{"compound": "hexagonal Sc₆CrTe₂", "space_group": "P6̄2m", "method": "DFT (PBEsol)", "DOS within ~0.4 eV of EF [states/eV per atom]": 0.805}
{"compound": "trigonal Ni₆AuAg₃In₂", "space_group": "P3m1", "method": "HISS", "DOS within ~0.4 eV of EF [states/eV per atom]": 0.414}
{"compound": "Hf4NiGe", "space_group": "I422", "system": "neutral Ge-on-Ni antisite, 24-atom cell", "method": "SCAN+rVV10", "DOS within ~0.4 eV of EF [states/eV per atom]": 0.910}
{"compound": "tetragonal Y₂TiPd₉", "space_group": "P4/mmm", "system": "neutral Pd monovacancy (site 2 of 4), 24-atom cell", "method": "hybrid DFT (HSE06)", "DOS within ~0.4 eV of EF [states/eV per atom]": 0.243}
{"compound": "orthorhombic Sc₆IrCo₅", "space_group": "Cmmm", "method": "BEEF-vdW", "DOS within ~0.4 eV of EF [states/eV per atom]": 0.501, "spin polarisation near the Fermi level [%]": 15.20, "maximum local spin moment [Bohr magnetons]": 0.557}
{"compound": "tetragonal LaAl₃Si", "space_group": "I4mm", "system": "Al-site Ge (5-fold site), 1 in 15", "method": "vdW-DF3-opt2", "DOS within ~0.4 eV of EF [states/eV per atom]": 0.453}
{"compound": "rhombohedral Zr₆RuIn", "space_group": "R3̄", "system": "neutral interstitial In, 32-atom cell", "method": "rMS-RPBEl", "DOS within ~0.4 eV of EF [states/eV per atom]": 0.978}
{"compound": "tetragonal V₆MoFe", "space_group": "P4/mmm", "system": "neutral Fe-on-vanadium antisite defect (site 2 of 3), 32-atom cell", "method": "r2SCAN-L", "DOS within ~0.4 eV of EF [states/eV per atom]": 0.986}
{"compound": "rhombohedral CoPt₂Ni₂", "space_group": "R3m", "method": "DFT (PBEsol)", "DOS within ~0.4 eV of EF [states/eV per atom]": 1.333, "spin polarisation near the Fermi level [%]": -53.54, "maximum local spin moment [Bohr magnetons]": 1.883}
{"compound": "rhombohedral Ti₆NO", "space_group": "R3̄", "system": "O-site F, 1 in 4", "method": "DFT-LDA", "DOS within ~0.4 eV of EF [states/eV per atom]": 0.761}
{"compound": "rhombohedral Ni₃In₂Se₂", "space_group": "R3̄m", "system": "Se-site S, 1 in 8", "method": "optB86b-vdW", "DOS within ~0.4 eV of EF [states/eV per atom]": 0.513}
{"compound": "OsTlOCl4", "system": "P substituting for O in a sheet, 1 in 4", "method": "MVS", "DOS within ~0.4 eV of EF [states/eV per atom]": 0.384}
{"compound": "cubic Mo₃Ru", "space_group": "Pm3̄n", "method": "DFT (r2SCAN)", "DOS within ~0.4 eV of EF [states/eV per atom]": 1.038}
{"compound": "Ag4Cu3", "space_group": "R3m", "system": "neutral Ag interstitial, 28-atom cell", "method": "DFT (PBEsol)", "DOS within ~0.4 eV of EF [states/eV per atom]": 0.279}
{"compound": "hexagonal VMoN₂", "space_group": "P6̄m2", "system": "vanadium-site Sb, 1 in 9", "method": "r2SCAN+SOC", "DOS within ~0.4 eV of EF [states/eV per atom]": 0.468}
{"compound": "orthorhombic VMo₁₁", "space_group": "Immm", "method": "r2SCAN+D3(BJ)", "DOS within ~0.4 eV of EF [states/eV per atom]": 0.551}
{"compound": "orthorhombic Ag₂Cu₃NiSn₂", "space_group": "Pmm2", "system": "neutral Cu-on-Sn antisite defect (site 1 of 2), 32-atom cell", "method": "vdW-DF2", "DOS within ~0.4 eV of EF [states/eV per atom]": 0.380}
{"compound": "trigonal VSiGe", "space_group": "P3₁12", "method": "r2SCAN+rVV10", "DOS within ~0.4 eV of EF [states/eV per atom]": 0.463}
{"compound": "tetragonal Ca₂Au₄InAl₃", "space_group": "P4̄m2", "system": "neutral In-on-Au antisite defect (site 1 of 3), 30-atom cell", "method": "r2SCAN+SOC", "DOS within ~0.4 eV of EF [states/eV per atom]": 0.383}
{"compound": "vanadium aluminium carbide MAX phase", "method": "hybrid DFT (HSE06)", "DOS within ~0.4 eV of EF [states/eV per atom]": 0.407}
{"compound": "tetragonal RuZnSn₄", "space_group": "I4/mcm", "system": "Ru-site Ag, 1 in 4", "method": "DFT (PBEsol)", "DOS within ~0.4 eV of EF [states/eV per atom]": 0.424}
{"compound": "La6RhTe2", "space_group": "P31m", "system": "Hf substituting for La (14-fold site), 1 in 18", "method": "DFT (PBEsol)", "DOS within ~0.4 eV of EF [states/eV per atom]": 0.997}
{"compound": "tetragonal RhPtPd₆", "space_group": "P4/mmm", "method": "hybrid DFT (HSE06)", "DOS within ~0.4 eV of EF [states/eV per atom]": 1.150}
{"compound": "tetragonal iron disilicide", "space_group": "P4/mmm", "system": "Si-site Be, 1 in 16", "method": "hybrid DFT (HSE06)", "DOS within ~0.4 eV of EF [states/eV per atom]": 0.129}